compound, space group, system, theory, remark, result
trigonal InAu₃Sc₂(101̄0) surface, No. 164, film thickness 8.2 Å, DFT (r2SCAN), -, mean density of states in a window of roughly ±0.2 eV centred on E_F 0.542 states/eV per atom
rhombohedral ZnMn₂C(112̄0) surface, No. 160, film thickness 7.0 Å, DFT-PBEsol, -, mean density of states in a window of roughly ±0.2 eV centred on E_F 0.665 states/eV per atom; spin polarisation near the Fermi level -0.75 %; max. atomic spin moment m_s 2.454 μ_B
tetragonal MnWTa₂, No. 123, -, TASK, -, mean density of states in a window of roughly ±0.2 eV centred on E_F 0.502 states/eV per atom; avg. Fermi velocity v_F 5.551 10⁵ m/s
trigonal Pt₂YSrP₂(112̄0) surface, No. 164, film thickness 6.1 Å, HISS, -, mean density of states in a window of roughly ±0.2 eV centred on E_F 0.486 states/eV per atom
tetragonal InZnAgTi(110) surface, No. 99, film thickness 6.3 Å, HSEsol, -, mean density of states in a window of roughly ±0.2 eV centred on E_F 0.609 states/eV per atom
tetragonal Pt₂La₂Ca, No. 127, -, DFT-PBEsol, -, mean density of states in a window of roughly ±0.2 eV centred on E_F 0.789 states/eV per atom
tetragonal Mo₅V₄(100) surface, No. 139, film thickness 9.1 Å, hybrid DFT (HSE06), -, mean density of states in a window of roughly ±0.2 eV centred on E_F 0.847 states/eV per atom
theta-CuGa2, P4/mmm, "(001) surface, 5.8 Å film", DFT (r2SCAN), -, mean density of states in a window of roughly ±0.2 eV centred on E_F 0.473 states/eV per atom
WTa₂ZrC₄, -, "(112̄0)-cut slab, thickness ~8 Å, V replacing the outermost Ta atoms", DFT-PBEsol, -, mean density of states in a window of roughly ±0.2 eV centred on E_F 0.461 states/eV per atom
tetragonal Ti₂PdGe₂, No. 127, -, DFT (LDA), -, mean density of states in a window of roughly ±0.2 eV centred on E_F 0.682 states/eV per atom
tetragonal InMgCa(001) surface, No. 129, film thickness 16.4 Å, mBEEF, doubtful, mean density of states in a window of roughly ±0.2 eV centred on E_F 0.559 states/eV per atom
In2PAs, P-6m2, "(11-20) surface, 9.7 Å film", MS-B86bl, doubtful, mean density of states in a window of roughly ±0.2 eV centred on E_F 0.368 states/eV per atom
tetragonal AlPt₅(110) surface, No. 123, film thickness 7.9 Å, DFT-PBEsol, doubtful, mean density of states in a window of roughly ±0.2 eV centred on E_F 0.990 states/eV per atom
monoclinic In₃Ni₇, No. 12, -, r2SCAN-L, "doubtful: the average over energy may be far from the value at the Fermi level itself, and can even change the other way", mean density of states in a window of roughly ±0.2 eV centred on E_F 0.763 states/eV per atom
Heusler Pd₂MgSb(110) surface, -, film thickness 11.4 Å, MGGAC, -, mean density of states in a window of roughly ±0.2 eV centred on E_F 0.375 states/eV per atom
Rh₃ScY₂, -, "(010)-cut slab, approx. thickness: 14 Å, orientation: {110} (parent cubic basis), substitution: Co for outermost Rh", DFT-PBEsol, doubtful, mean density of states in a window of roughly ±0.2 eV centred on E_F 0.705 states/eV per atom